Computed values

crystal & symmetry & system & theory & remark & result \\
\hline
3C-gallium monophosphide & - & substitutional Zr impurity at the Ga site, net spin 1 μB at charge 0 and 2 μB at charge -1 & DD-r²SCAN & such values missed their lab check & vertical emission energy if radiative (electron capture at charge 0) 0.33 eV; vertical photoionization energy (electron release from charge -1) 0.47 eV; vertical emission energy if radiative (hole capture at charge -1) 1.88 eV; vertical photoionization energy (hole release from charge 0) 2.03 eV \\
hexagonal niobium disilicide & P6$_{2}$22, hexagonal & freestanding 0.87-nm-diameter nanowire oriented along the [0001] direction, 27 atoms per repeat, as Nb9Si18, 300 K, current along the wire & r2SCAN & not checked against measurements; partly reconstructed from the ideal cut; magnetic here, unlike the bulk, perhaps spuriously; functionals differ widely on its moments; another spin state competes; another spin state is nearly tied, and may conduct very differently; very sensitive to the Fermi level & ballistic conductance 1.06 G₀; ballistic conductance per cross-sectional area 0.137 ×10¹⁵ S/m²; ratio to the bulk's ballistic conductance per area 0.406; ratio to the bulk's conductivity (at the same constant relaxation time) 0.0931; share of the ballistic conductance in the majority spin channel 73 % \\